Calculated properties

3C-silicon carbide, -0.5% isotropic strain within the (001) plane / HSE06@PBE / computed E_g 2.23 eV [experiment: unstrained SiC (3C, F-43m): band gap = 2.2 eV (bulk)]